{"compound": "ZrTa3Ga2", "space_group": "Fmm2", "method": "GGA-PBEsol", "lowest zone-center optical phonon frequency (negative if imaginary) [cm⁻¹]": 91.34}
{"compound": "Sn4As3S", "space_group": "Cmmm", "system": "S_Sn^{0} (next to 5 As and 1 S), supercell size: 32 atoms, reference: pure elements", "method": "GGA-PBEsol", "defect formation enthalpy ΔH_f [eV]": 0.8}
{"compound": "HfTiF6", "space_group": "Fm-3m", "system": "Cl substituting for F, 1 in 24", "method": "GGA-PBEsol", "electronic DOS in a window of about ±0.4 eV centered on the Fermi energy [states/eV per atom]": 0.449, "spin polarisation of the electronic states near the Fermi level [%]": 98.44, "net spin magnetisation per cell [μ_B]": 8, "maximum local spin moment [μ_B]": 1.329}
{"compound": "SnGe3", "space_group": "Imm2", "system": "(010) surface, 13.7 Å film, hydrogen-capped", "method": "DFT-LDA", "work function [eV]": 4.0}
{"compound": "FrNa2Cu3P2", "space_group": "R-3m", "system": "neutral P vacancy, 32-atom cell", "method": "r²SCAN", "computed largest energy gap near the Fermi level [eV]": 0.664, "computed energy separation between the highest filled and lowest empty states [eV]": 0.000}
{"compound": "Fe2PtNi", "space_group": "I4/mmm", "system": "Ru_Fe, site fraction 1/16", "method": "GGA-PBEsol", "lattice parameter a [Å]": 3.637, "unit-cell edge length c [Å]": 7.385, "mean dopant–neighbour distance over the 12 closest atoms [Å]": 2.595, "ΔV/V (per-atom volumes) [%]": 0.742}
{"compound": "NbAsSe5", "system": "Ta_Nb in a sheet, site fraction 1/4", "method": "HSE12s", "remark": "doubtful: the k-mesh, or the interpolation on it, may be too coarse", "work function [eV]": 4.9}
{"compound": "Sr3Cu2Fe2As4", "space_group": "P-3m1", "system": "neutral As-on-Fe antisite, 33-atom cell", "method": "r²SCAN", "electronic DOS in a window of about ±0.4 eV centered on the Fermi energy [states/eV per atom]": 0.303, "spin polarisation of the electronic states near the Fermi level [%]": -21.08, "net spin magnetisation per cell [μ_B]": 16.27, "maximum local spin moment [μ_B]": 3.190}
{"compound": "Mg6CoNiAu4", "space_group": "I4/mmm", "method": "SevenNet-l3i5 (machine-learned potential)", "G_H [GPa]": 15.76, "modulus of elasticity (Hill average) [GPa]": 44.49, "maximum phonon frequency at Γ (simulation cell) [cm⁻¹]": 297.0, "Poisson's ratio (Voigt–Reuss–Hill average)": 0.412, "polycrystalline longitudinal elastic wave velocity v_l [km s⁻¹]": 3.487, "S-wave velocity of the polycrystalline material [km s⁻¹]": 1.351}
{"compound": "MoRu7", "space_group": "P-6m2", "system": "(11-20) surface, 6.8 Å film", "method": "HISS", "electronic DOS in a window of about ±0.2 eV centered on the Fermi energy [states/eV per atom]": 0.803}
{"compound": "Ta3W3B4", "space_group": "C2", "system": "neutral B vacancy (site 2 of 3), 30-atom cell, from the pure elements", "method": "MACE-MPA-0 (machine-learned potential)", "defect formation enthalpy ΔH_f [eV]": 2.2}
{"compound": "RhPd6Pt2", "space_group": "Immm", "method": "r²SCAN", "average distance between Pd and its 12 nearest neighbours [Å]": 2.759}
{"compound": "Ti3Rh3Pt3CuPd2", "space_group": "P-1", "method": "r2SCAN+SOC", "formation enthalpy [eV/atom]": -0.7}
{"compound": "Fr2MgF4", "space_group": "I4/mmm", "system": "(100) slab, 6.3 Å thick film", "method": "HSE", "computed min. direct gap [eV]": 5.406}
{"compound": "KLi2LuSb2", "space_group": "P-3m1", "system": "(11-20) slab, 4.6 Å thick film", "method": "rMS-RPBEl", "VBM depth below vacuum [eV]": 3.6}
{"compound": "MgScPd4Sn2", "space_group": "R-3m", "system": "neutral Sn vacancy, 32-atom cell", "method": "rev-vdW-DF2", "electronic DOS in a window of about ±0.4 eV centered on the Fermi energy [states/eV per atom]": 0.436}
{"compound": "La3Pd2CuIn3", "space_group": "P31m", "system": "neutral Pd-on-In antisite, 27-atom cell, from the pure elements", "method": "r2SCAN+SOC", "remark": "doubtful: it includes the strain energy of another functional's geometry", "defect formation enthalpy ΔH_f [eV]": 0.3}
{"compound": "Sc4PtIn3", "space_group": "P4/mmm", "system": "V_Sc^{0} (12-fold site), supercell size: 32 atoms, reference: pure elements", "method": "r2SCAN+SOC", "remark": "doubtful: it includes the strain energy of another functional's geometry", "defect formation enthalpy ΔH_f [eV]": 1.4}
{"compound": "Sr2Pt2InSn3", "space_group": "Cm", "system": "(010) slab, 8.9 Å thick film", "method": "PET-MAD-S 1.6 (machine-learned potential)", "γ_surf [J/m2]": 0.9}
{"compound": "SrIrGaO6", "space_group": "P312", "system": "(11-20) surface, 5.1 Å film", "method": "r²SCAN", "computed min. direct gap [eV]": 1.060}
{"compound": "SrY2F8", "space_group": "C2", "system": "(001) slab, 5.1 Å thick film", "method": "TM", "remark": "doubtful: it includes the strain energy of another functional's geometry", "γ_surf [J/m2]": 0.7}
{"compound": "Ba4ZnCdAs2Sb2", "space_group": "Cm", "method": "HSE", "computed band gap [eV]": 0.8}
{"compound": "ScAlN2", "space_group": "Pmc21", "system": "Hg_Al, site fraction 1/8", "method": "rev-vdW-DF2", "remark": "doubtful: the moment doesn't fit the electron count, so bands are partly filled on this k-mesh", "computed largest energy gap near the Fermi level [eV]": 1.622, "computed energy separation between the highest filled and lowest empty states [eV]": 0.000}
{"compound": "MgFeBi2O6", "space_group": "R3", "method": "r²SCAN", "lattice parameter a [Å]": 5.547, "unit-cell edge length c [Å]": 13.77}